Simulation summary

Compound	System	Theory	Remark	Result
amorphous oxide with a metal composition of In:Ga:Zn = 1:2:1	metal atom (of those within 4 Å) whose 1s level changes most at an O vacancy (charge +2)	r²SCAN ΔSCF	not checked against measurements; a learned potential made the glass; without the cell's charged background, about 0.2 eV higher per unit of positive charge; some sites aren't minima in HSE06; some sites include a lasting rearrangement of the glass	average Ga 2p chemical shift at 16 gallium sites from the mean gallium binding energy in the defect-free film 0.58 eV; lowest Ga 2p binding energy shift among 16 Ga sites with respect to the Ga average in the defect-free film 0.07 eV; Ga 2p chemical shift with respect to the average Ga 2p binding energy in the defect-free film, highest of 16 sites where that atom is gallium 1.12 eV; avg. ΔBE(Ga 2p) (12 sites bonded to 4 O, vs. mean Ga BE of the defect-free film) 0.57 eV; avg. ΔBE(Ga 2p) (3 sites bonded to 5 O, vs. mean Ga BE of the defect-free film) 0.46 eV; average In 3d chemical shift at 6 indium sites from the mean indium binding energy in the defect-free film 0.39 eV
gallium phosphide	substitutional In on the Ga site, charge 0, atom: Ga with 4 P at 2.35 to 2.36 Å, 3.9 Å from the defect	HSE06 ΔSCF on r²SCAN geometries	such values missed their lab check, which had only other elements; one k-point can split like atoms by about 0.3 eV	Ga 2p core-level shift relative to the perfect crystal 0.00 eV
amorphous oxide of In and Ga in the atomic ratio 1:1	Ga atom (with a share of the trapped electrons; neighbours O at 1.88, 1.93, 2.01 and 2.31 Å; nearest metal Ga at 2.45 Å; 2.81 Å from the defect) at an O vacancy holding one H (charge -1; as H on metal; the missing O was bonded to 2 In and 2 Ga; nearest metals Ga at 2.3 Å, In at 2.3 Å, Ga at 2.5 Å, In at 2.7 Å and Ga at 2.8 Å)	HSE06 ΔSCF on r²SCAN geometries	not checked against measurements; a learned potential made the glass; it may ionize in a larger cell; metals trap two of the electrons, and in HSE06 such forms are almost never as stable as charge +1; without the cell's charged background, about 0.2 eV higher per unit of positive charge	Ga 2p core-level binding energy shift relative to the Ga average in the defect-free film -1.33 eV
a-InGaZnO<sub>4</sub> obtained at a quenching rate of 3 K ps⁻¹	Ga atom (with a share of the trapped electrons; neighbours O at 1.84, 1.96 and 1.97 Å; nearest metal Zn at 2.44 Å; 1.64 Å from the defect) at an O vacancy holding one H (charge -1; as H on metal; the missing O was bonded to 2 Ga and 2 Zn; nearest metals Ga at 1.6 Å, Zn at 1.7 Å, Zn at 2.0 Å, Ga at 2.5 Å and Zn at 3.4 Å)	r²SCAN ΔSCF	not checked against measurements; a learned potential made the glass; it may ionize in a larger cell; metals trap two of the electrons, and in HSE06 such forms are almost never as stable as charge +1; without the cell's charged background, about 0.2 eV higher per unit of positive charge	Ga 2p core-level binding energy shift relative to the Ga average in the defect-free film -0.75 eV
Al<sub>2</sub>O<sub>3</sub>/GaN(0001)	Ga atom (bonded to 3 N at 1.86 to 1.88 Å; 2.0 Å from the defect's centre; 4.1 Å into the GaN from the interface at the Ga face (0001) of GaN) at interstitial H (charge +1; 2.2 Å into the GaN from the interface at the Ga face (0001) of GaN) in a stack	r²SCAN ΔSCF on HSE06 geometries	atoms' shifts narrowly missed their lab check; one small model of the interface; the glass has partly ordered	ΔE<sub>B</sub>(Ga 2p) with respect to the mean E<sub>B</sub> inside the GaN without the defect 1.19 eV